First-principles data

HSE06 run on Cs2 P2 Se6 (space group Immm) finished: electronic band gap at the HSE06 level = 1.81 eV
HSE06 run on Tl4PbO3 (thallium lead oxide) (space group R-3m) finished: calculated E_gap = 0.8 eV